Relaxed structures from a DFT study of P on Ir's site at the 1/2⟨110⟩ 60° dislocation in Ir (Fm-3m)

They can include metastable forms and reference structures, such as a clean host or a free molecule. Learned potentials proposed many of the starting structures, and made any amorphous part.

The defect in the dipole's cell (Ir629P), relaxed in PBEsol with the first 426 atoms held:
630
Lattice="41.2196 0 -0.6772 1.2199 26.5685 0.7014 0 0 8.1259" pbc="T T T"
Ir 29.19 1.041 -0.292
Ir 24.336 1.26 -0.314
Ir 26.027 3.374 -0.24
Ir 27.737 5.492 -0.171
Ir 22.82 5.698 -0.175
Ir 24.94 7.872 -0.109
Ir 20.484 8.04 -0.073
Ir 26.536 10.019 -0.053
Ir 41.806 18.627 -0.056
Ir 16.011 7.983 0.024
Ir 21.998 10.23 -0.01
Ir 28.119 12.183 -0.007
Ir 23.564 12.403 0.025
Ir 29.71 14.351 0.036
Ir 17.475 10.246 0.074
Ir 19.005 12.484 0.07
Ir 25.146 14.57 0.064
Ir 15.953 14.682 0.139
Ir 20.551 14.695 0.09
Ir 31.289 16.51 0.081
Ir 26.728 16.74 0.107
Ir 22.118 16.889 0.12
Ir 37.31 18.581 0.092
Ir 32.864 18.65 0.14
Ir 12.946 10.178 0.213
Ir 14.444 12.432 0.158
Ir 11.351 14.57 0.23
Ir 28.342 18.902 0.157
Ir 23.715 19.074 0.159
Ir 35.217 20.875 0.216
Ir 30.177 21.048 0.21
Ir 25.382 21.24 0.206
Ir 11.497 7.925 0.259
Ir 9.859 12.287 0.304
Ir 40.238 20.882 0.269
Ir 36.831 23.016 0.337
Ir 31.897 23.159 0.285
Ir 27.056 23.379 0.269
Ir 28.732 25.497 0.338
Ir 23.893 25.694 0.313
Ir 8.376 9.992 0.387
Ir 6.76 14.384 0.36
Ir 33.594 25.281 0.363
Ir 41.779 23.073 0.463
Ir 7.292 1.122 0.678
Ir 8.803 3.365 0.669
Ir 10.305 5.602 0.677
Ir 12.145 1.304 0.775
Ir 17.028 1.386 0.948
Ir 13.699 3.519 0.879
Ir 21.9 1.357 1.022
Ir 18.641 3.585 1.041
Ir 26.766 1.15 1.052
Ir 28.447 3.265 1.122
Ir 23.597 3.489 1.104
Ir 15.245 5.711 1.092
Ir 25.317 5.599 1.183
Ir 20.22 5.746 1.175
Ir 27.206 7.746 1.238
Ir 18.258 8.008 1.315
Ir 22.705 7.995 1.259
Ir 24.265 10.141 1.319
Ir 3.972 20.985 1.343
Ir 19.733 10.259 1.379
Ir 25.842 12.299 1.363
Ir 21.284 12.469 1.398
Ir 27.432 14.466 1.405
Ir 22.851 14.649 1.43
Ir 39.549 18.618 1.397
Ir 5.482 23.209 1.39
Ir 6.988 25.452 1.382
Ir 13.752 7.978 1.495
Ir 15.216 10.219 1.49
Ir 16.726 12.467 1.462
Ir 13.652 14.636 1.533
Ir 18.251 14.704 1.465
Ir 29.015 16.632 1.451
Ir 24.428 16.827 1.468
Ir 15.171 16.891 1.512
Ir 19.802 16.921 1.481
Ir 35.088 18.574 1.476
Ir 30.62 18.785 1.506
Ir 12.038 19.034 1.535
Ir 26.037 19 1.513
Ir 16.707 19.131 1.51
Ir 21.382 19.122 1.511
Ir 8.789 21.141 1.481
Ir 13.537 21.285 1.504
Ir 18.272 21.353 1.531
Ir 10.291 23.387 1.456
Ir 15.081 23.522 1.514
Ir 11.82 25.629 1.454
Ir 12.154 12.372 1.579
Ir 9.054 14.484 1.645
Ir 10.546 16.768 1.584
Ir 7.398 18.868 1.626
Ir 32.638 20.94 1.566
Ir 37.769 20.859 1.583
Ir 27.77 21.151 1.564
Ir 23.007 21.306 1.554
Ir 29.471 23.274 1.63
Ir 24.653 23.467 1.613
Ir 19.867 23.557 1.579
Ir 16.652 25.742 1.564
Ir 21.483 25.749 1.647
Ir 9.222 7.81 1.74
Ir 10.664 10.097 1.656
Ir 7.565 12.187 1.735
Ir 5.95 16.577 1.71
Ir 39.316 23.04 1.737
Ir 34.341 23.053 1.656
Ir 31.159 25.386 1.703
Ir 26.309 25.604 1.682
Ir 2.84 18.652 1.851
Ir 9.719 1.218 2.072
Ir 11.224 3.461 2.081
Ir 14.583 1.353 2.225
Ir 19.468 1.397 2.347
Ir 16.165 3.555 2.34
Ir 12.782 5.647 2.277
Ir 29.19 1.041 2.416
Ir 24.336 1.26 2.395
Ir 21.138 3.581 2.435
Ir 1.477 20.935 2.418
Ir 26.027 3.374 2.469
Ir 27.737 5.492 2.538
Ir 17.706 5.741 2.507
Ir 22.82 5.698 2.534
Ir 24.94 7.872 2.6
Ir 20.484 8.04 2.636
Ir 16.011 7.983 2.732
Ir 26.536 10.019 2.656
Ir 21.998 10.23 2.698
Ir 28.119 12.183 2.702
Ir 23.564 12.403 2.733
Ir 29.71 14.351 2.745
Ir 41.806 18.627 2.653
Ir 3.046 23.114 2.665
Ir 17.475 10.246 2.783
Ir 19.005 12.484 2.778
Ir 25.146 14.57 2.772
Ir 15.953 14.682 2.848
Ir 20.551 14.695 2.799
Ir 31.289 16.51 2.79
Ir 26.728 16.74 2.816
Ir 17.486 16.921 2.847
Ir 22.118 16.889 2.828
Ir 37.31 18.581 2.8
Ir 32.864 18.65 2.849
Ir 6.395 21.055 2.807
Ir 11.166 21.22 2.848
Ir 7.888 23.301 2.78
Ir 12.688 23.464 2.837
Ir 9.407 25.544 2.772
Ir 12.946 10.178 2.922
Ir 14.444 12.432 2.867
Ir 11.351 14.57 2.938
Ir 12.857 16.839 2.896
Ir 28.342 18.902 2.866
Ir 9.711 18.96 2.923
Ir 14.371 19.093 2.871
Ir 19.045 19.142 2.863
Ir 23.715 19.074 2.867
Ir 35.217 20.875 2.925
Ir 30.177 21.048 2.919
Ir 25.382 21.24 2.915
Ir 15.905 21.333 2.87
Ir 20.639 21.343 2.898
Ir 17.475 23.554 2.904
Ir 14.233 25.7 2.857
Ir 11.497 7.925 2.968
Ir 9.859 12.287 3.013
Ir 8.244 16.68 2.993
Ir 40.238 20.882 2.977
Ir 36.831 23.016 3.045
Ir 31.897 23.159 2.993
Ir 27.056 23.379 2.977
Ir 22.258 23.529 2.953
Ir 28.732 25.497 3.046
Ir 23.893 25.694 3.022
Ir 19.07 25.762 2.969
Ir 8.376 9.992 3.096
Ir 6.76 14.384 3.069
Ir 5.106 18.754 3.079
Ir 33.594 25.281 3.072
Ir 41.779 23.073 3.171
Ir 7.292 1.122 3.386
Ir 8.803 3.365 3.377
Ir 10.305 5.602 3.386
Ir 12.145 1.304 3.484
Ir 13.699 3.519 3.587
Ir 17.028 1.386 3.657
Ir 21.9 1.357 3.731
Ir 18.641 3.585 3.749
Ir 26.766 1.15 3.761
Ir 28.447 3.265 3.831
Ir 23.597 3.489 3.813
Ir 15.245 5.711 3.801
Ir 25.317 5.599 3.892
Ir 20.22 5.746 3.883
Ir 27.206 7.746 3.947
Ir 18.258 8.008 4.023
Ir 22.705 7.995 3.968
Ir 24.265 10.141 4.028
Ir 19.733 10.259 4.088
Ir 25.842 12.299 4.071
Ir 21.284 12.469 4.106
Ir 27.432 14.466 4.114
Ir 22.851 14.649 4.139
Ir 39.549 18.618 4.106
Ir 3.972 20.985 4.051
Ir 5.482 23.209 4.098
Ir 6.988 25.452 4.091
Ir 13.752 7.978 4.203
Ir 15.216 10.219 4.199
Ir 16.726 12.467 4.17
Ir 13.652 14.636 4.241
Ir 18.251 14.704 4.174
Ir 29.015 16.632 4.16
Ir 24.428 16.827 4.177
Ir 15.171 16.891 4.221
Ir 19.802 16.921 4.19
Ir 35.088 18.574 4.184
Ir 30.62 18.785 4.215
Ir 12.038 19.034 4.244
Ir 26.037 19 4.222
Ir 16.707 19.132 4.218
Ir 21.382 19.122 4.219
Ir 8.789 21.141 4.19
Ir 13.537 21.285 4.213
Ir 18.272 21.353 4.239
Ir 10.291 23.387 4.164
Ir 15.081 23.522 4.222
Ir 11.82 25.629 4.163
Ir 12.154 12.372 4.288
Ir 10.546 16.768 4.292
Ir 7.398 18.868 4.335
Ir 32.638 20.94 4.275
Ir 37.769 20.859 4.292
Ir 27.77 21.151 4.273
Ir 23.007 21.306 4.263
Ir 29.471 23.274 4.339
Ir 24.653 23.467 4.322
Ir 19.867 23.557 4.287
Ir 16.652 25.742 4.273
Ir 9.222 7.81 4.449
Ir 10.664 10.097 4.365
Ir 7.565 12.187 4.444
Ir 9.054 14.484 4.353
Ir 5.95 16.577 4.419
Ir 39.316 23.04 4.446
Ir 34.341 23.053 4.365
Ir 31.159 25.386 4.411
Ir 26.309 25.604 4.39
Ir 21.483 25.749 4.355
Ir 2.84 18.652 4.56
Ir 9.719 1.218 4.78
Ir 11.224 3.461 4.79
Ir 14.583 1.353 4.933
Ir 16.165 3.555 5.048
Ir 12.782 5.647 4.985
Ir 29.19 1.041 5.125
Ir 24.336 1.26 5.103
Ir 19.468 1.397 5.056
Ir 21.138 3.581 5.144
Ir 1.477 20.935 5.127
Ir 26.027 3.374 5.178
Ir 27.737 5.492 5.246
Ir 17.706 5.741 5.216
Ir 22.82 5.698 5.243
Ir 24.94 7.872 5.308
Ir 20.484 8.04 5.344
Ir 16.011 7.983 5.441
Ir 26.536 10.019 5.365
Ir 21.998 10.23 5.407
Ir 28.119 12.183 5.411
Ir 23.564 12.403 5.442
Ir 41.806 18.627 5.361
Ir 3.046 23.114 5.374
Ir 17.475 10.246 5.492
Ir 19.005 12.484 5.487
Ir 29.71 14.351 5.454
Ir 25.146 14.57 5.481
Ir 20.551 14.695 5.508
Ir 31.289 16.51 5.499
Ir 26.728 16.74 5.525
Ir 22.118 16.889 5.537
Ir 37.31 18.581 5.509
Ir 6.395 21.055 5.516
Ir 7.888 23.301 5.489
Ir 12.688 23.464 5.546
Ir 9.407 25.544 5.481
Ir 12.946 10.178 5.63
Ir 14.444 12.432 5.576
Ir 11.351 14.57 5.647
Ir 15.953 14.682 5.556
Ir 12.857 16.839 5.605
Ir 17.486 16.921 5.556
Ir 32.864 18.65 5.557
Ir 28.342 18.902 5.574
Ir 9.711 18.96 5.631
Ir 14.371 19.093 5.58
Ir 19.045 19.142 5.572
Ir 23.715 19.074 5.576
Ir 35.217 20.875 5.634
Ir 30.177 21.048 5.628
Ir 11.166 21.22 5.557
Ir 25.382 21.24 5.623
Ir 15.905 21.333 5.579
Ir 20.639 21.343 5.607
Ir 17.475 23.554 5.613
Ir 14.233 25.7 5.565
Ir 11.497 7.925 5.676
Ir 9.859 12.287 5.722
Ir 8.244 16.68 5.702
Ir 40.238 20.882 5.686
Ir 31.897 23.159 5.702
Ir 27.056 23.379 5.686
Ir 22.258 23.529 5.662
Ir 23.893 25.694 5.73
Ir 19.07 25.762 5.678
Ir 8.376 9.992 5.804
Ir 6.76 14.384 5.778
Ir 5.106 18.754 5.788
Ir 36.831 23.016 5.754
Ir 33.594 25.281 5.78
Ir 28.732 25.497 5.755
Ir 41.779 23.073 5.88
Ir 7.292 1.122 6.095
Ir 8.803 3.365 6.086
Ir 10.305 5.602 6.094
Ir 12.145 1.304 6.192
Ir 13.699 3.519 6.296
Ir 17.028 1.386 6.366
Ir 21.9 1.357 6.439
Ir 26.766 1.15 6.47
Ir 28.447 3.265 6.539
Ir 23.597 3.489 6.521
Ir 18.641 3.585 6.458
Ir 15.245 5.711 6.509
Ir 25.317 5.599 6.6
Ir 20.22 5.746 6.592
Ir 27.206 7.746 6.655
Ir 18.258 8.008 6.732
Ir 22.705 7.995 6.677
Ir 24.265 10.141 6.737
Ir 19.733 10.259 6.796
Ir 25.842 12.299 6.78
Ir 21.284 12.469 6.815
Ir 27.432 14.466 6.823
Ir 22.851 14.649 6.848
Ir 39.549 18.618 6.814
Ir 3.972 20.985 6.76
Ir 5.482 23.209 6.807
Ir 6.988 25.452 6.799
Ir 13.752 7.978 6.912
Ir 15.216 10.219 6.908
Ir 16.726 12.467 6.879
Ir 18.251 14.704 6.882
Ir 29.015 16.632 6.869
Ir 24.428 16.827 6.886
Ir 15.171 16.891 6.929
Ir 19.802 16.921 6.899
Ir 35.088 18.574 6.893
Ir 30.62 18.785 6.923
Ir 26.037 19 6.931
Ir 16.707 19.132 6.927
Ir 21.382 19.122 6.928
Ir 8.789 21.141 6.899
Ir 13.537 21.285 6.922
Ir 18.272 21.353 6.948
Ir 10.291 23.387 6.873
Ir 15.081 23.522 6.931
Ir 11.82 25.629 6.871
Ir 12.154 12.372 6.997
Ir 13.652 14.636 6.95
Ir 10.546 16.768 7.001
Ir 7.398 18.868 7.043
Ir 12.038 19.034 6.952
Ir 32.638 20.94 6.983
Ir 37.769 20.859 7.001
Ir 27.77 21.151 6.981
Ir 23.007 21.306 6.971
Ir 29.471 23.274 7.048
Ir 24.653 23.467 7.03
Ir 19.867 23.557 6.996
Ir 16.652 25.742 6.982
Ir 10.664 10.097 7.074
Ir 9.054 14.484 7.062
Ir 5.95 16.577 7.128
Ir 34.341 23.053 7.074
Ir 31.159 25.386 7.12
Ir 26.309 25.604 7.099
Ir 21.483 25.749 7.064
Ir 9.222 7.81 7.158
Ir 7.565 12.187 7.153
Ir 39.316 23.04 7.155
Ir 2.84 18.652 7.269
Ir 9.719 1.218 7.489
Ir 11.224 3.461 7.498
Ir 14.583 1.353 7.642
Ir 12.782 5.647 7.694
Ir 19.468 1.397 7.765
Ir 16.165 3.555 7.757
Ir 1.477 20.935 7.836
Ir 21.138 3.581 7.852
Ir 17.706 5.741 7.925
Ir 3.046 23.114 8.083
Ir 6.395 21.055 8.225
Ir 7.888 23.301 8.198
Ir 9.407 25.544 8.19
Ir 12.857 16.839 8.313
Ir 17.486 16.921 8.265
Ir 9.711 18.96 8.34
Ir 14.371 19.093 8.289
Ir 19.045 19.142 8.28
Ir 11.166 21.22 8.266
Ir 15.905 21.333 8.287
Ir 20.639 21.343 8.316
Ir 12.688 23.464 8.254
Ir 17.475 23.554 8.321
Ir 14.233 25.7 8.274
Ir 8.244 16.68 8.411
Ir 22.258 23.529 8.371
Ir 19.07 25.762 8.387
Ir 5.106 18.754 8.497
Ir 34.027 0.881 -0.261
Ir 38.848 0.855 -0.193
Ir 35.64 3.054 -0.195
Ir 30.854 3.169 -0.223
Ir 32.511 5.323 -0.163
Ir 37.247 5.253 -0.152
Ir 40.427 3.069 -0.128
Ir 34.149 7.499 -0.114
Ir 29.502 7.64 -0.119
Ir 35.742 9.688 -0.093
Ir 40.366 9.703 -0.119
Ir 31.115 9.809 -0.072
Ir 37.293 11.902 -0.058
Ir 38.824 14.13 -0.053
Ir 40.341 16.378 -0.073
Ir 32.693 11.983 -0.032
Ir 34.266 14.156 0.004
Ir 35.823 16.353 0.029
P 38.811 7.472 0.241
Ir 5.27 12.091 0.448
Ir 3.663 16.474 0.446
Ir 38.461 25.213 0.425
Ir 2.272 7.55 0.548
Ir 6.922 7.705 0.469
Ir 3.773 9.81 0.504
Ir 2.167 14.202 0.518
Ir 2.462 0.95 0.603
Ir 3.996 3.191 0.607
Ir 0.752 5.308 0.553
Ir 5.505 5.436 0.586
Ir 0.672 11.955 0.553
Ir 36.432 0.845 1.119
Ir 31.609 0.942 1.074
Ir 33.25 3.097 1.144
Ir 38.036 3.047 1.185
Ir 34.878 5.275 1.199
Ir 39.602 5.276 1.199
Ir 30.13 5.397 1.187
Ir 36.498 7.465 1.215
Ir 41.146 7.501 1.211
Ir 31.816 7.557 1.235
Ir 38.056 9.682 1.246
Ir 33.424 9.735 1.275
Ir 28.819 9.904 1.29
Ir 34.994 11.923 1.308
Ir 39.589 11.916 1.267
Ir 30.401 12.073 1.335
Ir 36.545 14.126 1.336
Ir 41.103 14.162 1.257
Ir 38.083 16.354 1.34
Ir 2.13 25.278 1.271
Ir 31.986 14.239 1.376
Ir 33.557 16.403 1.415
Ir 36.025 25.219 1.742
Ir 6.079 9.894 1.808
Ir 4.465 14.287 1.794
Ir 40.906 25.241 1.844
Ir 0.05 0.884 1.904
Ir 1.598 3.121 1.931
Ir 3.128 5.364 1.926
Ir 4.605 7.619 1.872
Ir 1.462 9.746 1.895
Ir 2.973 12.011 1.861
Ir 1.386 16.41 1.887
Ir 4.875 1.032 1.997
Ir 6.398 3.275 1.99
Ir 7.891 5.522 1.959
Ir 34.02 0.874 2.447
Ir 38.846 0.853 2.515
Ir 35.644 3.058 2.514
Ir 30.853 3.169 2.485
Ir 32.508 5.32 2.545
Ir 40.431 3.063 2.577
Ir 37.246 5.253 2.562
Ir 34.142 7.5 2.593
Ir 38.821 7.47 2.624
Ir 29.503 7.64 2.591
Ir 35.738 9.692 2.623
Ir 40.367 9.703 2.595
Ir 31.113 9.809 2.637
Ir 40.341 16.379 2.635
Ir 37.289 11.911 2.652
Ir 32.693 11.983 2.676
Ir 38.826 14.134 2.656
Ir 34.266 14.158 2.713
Ir 35.823 16.351 2.74
Ir 4.558 25.357 2.693
Ir 38.462 25.213 3.134
Ir 6.921 7.705 3.178
Ir 3.774 9.813 3.211
Ir 5.271 12.091 3.156
Ir 2.172 14.211 3.226
Ir 3.664 16.477 3.155
Ir 2.463 0.949 3.312
Ir 3.996 3.191 3.314
Ir 0.757 5.304 3.267
Ir 5.507 5.437 3.295
Ir 2.278 7.549 3.253
Ir 0.669 11.95 3.261
Ir 36.432 0.847 3.828
Ir 31.609 0.943 3.783
Ir 33.253 3.098 3.852
Ir 38.037 3.051 3.894
Ir 34.882 5.277 3.908
Ir 39.617 5.265 3.94
Ir 30.129 5.397 3.894
Ir 41.157 7.493 3.949
Ir 31.833 7.558 3.947
Ir 36.485 7.473 3.953
Ir 33.421 9.74 3.983
Ir 38.048 9.68 3.976
Ir 28.819 9.905 3.998
Ir 34.989 11.922 4.017
Ir 39.589 11.91 3.976
Ir 30.401 12.074 4.043
Ir 36.548 14.109 4.047
Ir 41.104 14.158 3.965
Ir 38.083 16.354 4.048
Ir 2.131 25.278 3.98
Ir 31.986 14.239 4.085
Ir 33.557 16.403 4.123
Ir 6.08 9.893 4.515
Ir 4.466 14.287 4.503
Ir 36.026 25.219 4.452
Ir 0.042 0.9 4.614
Ir 1.605 3.12 4.638
Ir 3.131 5.359 4.633
Ir 4.588 7.618 4.584
Ir 1.459 9.744 4.604
Ir 2.97 12.011 4.569
Ir 1.386 16.41 4.596
Ir 40.909 25.24 4.552
Ir 4.875 1.032 4.705
Ir 6.399 3.274 4.699
Ir 7.892 5.521 4.668
Ir 34.019 0.873 5.154
Ir 38.847 0.852 5.225
Ir 35.645 3.059 5.225
Ir 30.854 3.169 5.194
Ir 40.431 3.065 5.284
Ir 32.507 5.321 5.255
Ir 37.258 5.267 5.28
Ir 34.147 7.499 5.301
Ir 29.505 7.64 5.295
Ir 35.734 9.693 5.326
Ir 40.358 9.687 5.314
Ir 31.113 9.811 5.346
Ir 40.341 16.378 5.344
Ir 38.822 7.468 5.362
Ir 37.292 11.903 5.358
Ir 32.692 11.983 5.387
Ir 38.825 14.135 5.366
Ir 34.265 14.157 5.422
Ir 35.824 16.35 5.443
Ir 4.559 25.357 5.402
Ir 38.462 25.213 5.842
Ir 6.918 7.704 5.883
Ir 3.775 9.813 5.921
Ir 5.27 12.091 5.865
Ir 2.172 14.211 5.934
Ir 3.664 16.476 5.863
Ir 2.464 0.949 6.021
Ir 3.997 3.19 6.024
Ir 0.762 5.301 5.971
Ir 5.506 5.435 6.004
Ir 2.276 7.549 5.961
Ir 0.669 11.95 5.972
Ir 36.432 0.844 6.534
Ir 31.608 0.942 6.492
Ir 38.035 3.047 6.604
Ir 33.248 3.097 6.559
Ir 34.879 5.274 6.618
Ir 39.62 5.255 6.627
Ir 30.129 5.397 6.604
Ir 36.482 7.47 6.644
Ir 41.162 7.492 6.64
Ir 31.816 7.558 6.655
Ir 33.422 9.736 6.693
Ir 38.05 9.677 6.673
Ir 28.819 9.904 6.707
Ir 34.993 11.924 6.727
Ir 39.589 11.913 6.685
Ir 41.103 14.162 6.672
Ir 2.127 25.281 6.685
Ir 30.401 12.073 6.752
Ir 36.545 14.126 6.756
Ir 31.987 14.239 6.793
Ir 33.558 16.404 6.832
Ir 38.083 16.355 6.757
Ir 6.08 9.895 7.225
Ir 4.466 14.287 7.212
Ir 36.026 25.218 7.161
Ir 0.05 0.885 7.324
Ir 1.6 3.12 7.349
Ir 3.129 5.363 7.344
Ir 4.605 7.619 7.291
Ir 1.462 9.746 7.313
Ir 2.973 12.011 7.276
Ir 1.386 16.41 7.305
Ir 40.907 25.24 7.261
Ir 4.874 1.032 7.414
Ir 6.399 3.274 7.407
Ir 7.892 5.521 7.376
Ir 4.558 25.356 8.111
